Calculated properties

r²SCAN run on Mn2Sb2Te5 [P-3m1], spins ferromagnetic finished: highest spin magnetic moment among all atomic sites = 4.387 Bohr magnetons
LAK run on lacunar spinel GaMo4Se8, +1.6% biaxial strain in the (001) plane finished: highest spin magnetic moment among all atomic sites = 0.254 Bohr magnetons
DFT-LDA run on CrGaS2Cl2 [Pmm2], on the lattice of CrGaS2Br2 finished: highest spin magnetic moment among all atomic sites = 2.691 Bohr magnetons
LDA+U run on sarcopside-type Ni3O8P2 [P2_1/c] finished: highest spin magnetic moment among all atomic sites = 1.734 Bohr magnetons
PW91 run on Cr4LiO8Sb [Imm2] finished: highest spin magnetic moment among all atomic sites = 2.686 Bohr magnetons
GGA-PBE run on La4Co2Sn5 [C2/m] finished: highest spin magnetic moment among all atomic sites = 0.530 Bohr magnetons
RPBE run on AlLa2O6V [P4/mmm] (remark: doubtful) finished: highest spin magnetic moment among all atomic sites = 1.542 Bohr magnetons
MS2 run on chromium sulfur bromide, two-dimensional structure, +1.2% uniaxial strain in its plane, at right angles to a shortest lattice vector finished: highest spin magnetic moment among all atomic sites = 2.757 Bohr magnetons
AM05 run on MnO6TiZn2 [P4/mmm] (remark: not the ground state) finished: highest spin magnetic moment among all atomic sites = 2.419 Bohr magnetons
GGA-PBE run on B6Ga2Ni21 [Fm-3m] finished: highest spin magnetic moment among all atomic sites = 0.000 Bohr magnetons
GGA-PBEsol run on Co2NiCu2 [P3m1] finished: highest spin magnetic moment among all atomic sites = 1.616 Bohr magnetons
GGA-PBE run on manganese monosulfide [R-3m] finished: highest spin magnetic moment among all atomic sites = 3.957 Bohr magnetons [measured: MnS (α, Fm-3m): ordered moment = 5 μB (for Mn, low temperature, neutron diffraction)]